First-principles data

We ran r²SCAN+SOC on Cu10AgAu (space group C2/m) and found that its density of states within about 0.4 eV of the Fermi level is 0.295 states/eV per atom. When In4Al2PBi5 (space group P3m1) is calculated with r²SCAN, the volume is 34.2 Å³/atom. When BaCuSnGe2 (space group I4mm) is calculated with r²SCAN+SOC, the volume is 23.2 Å³/atom. When YIn2AlN4 (space group Cmmm) is calculated with WC, the electron effective mass is 0.12 m_e.